| Formula | Space group | Theory | Mixing energy relative to Sr4SiGeO8 and Ca4SiGeO8 in the F222 structure [meV per atom] |
|---|---|---|---|
| CaSr3SiGeO8 | C2 | BLYP+D3(BJ) | 9.250 |